{"formula": "c-boron nitride", "case": "substitutional magnesium on the boron site (Mg_{B}), charge 0, spin 1/2, about C3v symmetry, nucleus: B with 4 N at 1.55 to 1.57 Å, 2.74 Å from the atom with the most spin, mean of 3 alike", "xc": "PBEsol on HSE06 geometries", "isotropic ¹¹B hyperfine coupling a [MHz]": -2.70, "axial ¹¹B hyperfine coupling b (A∥ = a + 2b) [MHz]": 0.39, "quadrupole coupling eQVzz/h of ¹¹B [MHz]": -0.09, "net spin on the atom (in its Voronoi cell) [electrons]": -0.001}